{"formula": "Au₂Cd₂Cu₂Pd", "sg": "Pm", "case": "2:2 superlattice", "xc": "DFT-PBEsol", "electronic density of states near the Fermi level (within about 0.4 eV) [states/eV per atom]": 0.314}
{"formula": "C₂GaGeMn₂Zr₂", "sg": "P3m1", "case": "2:2 superlattice", "xc": "PBEsol+DMFT", "calculated electronic band gap [eV]": 0.00}
{"formula": "Ag₂HfSn₄Zr", "sg": "P4mm", "xc": "TPSS", "electronic density of states near the Fermi level (within about 0.4 eV) [states/eV per atom]": 0.429}
{"formula": "NOTi₂", "sg": "P6̄2m", "case": "1:1 superlattice", "xc": "DFT-r2SCAN", "formation enthalpy [eV atom⁻¹]": -2.27}